Within r2SCAN, Zr<sub>3</sub>AgBa<sub>4</sub>O<sub>12</sub> (Im-3m) is found to have a mean Bader basin volume (Ag) of 11.7 Å³, a mean Bader basin volume (Ba) of 22.4 Å³, a mean Bader basin volume (Zr) of 9.8 Å³ and a mean Bader basin volume (O) of 13.5 Å³.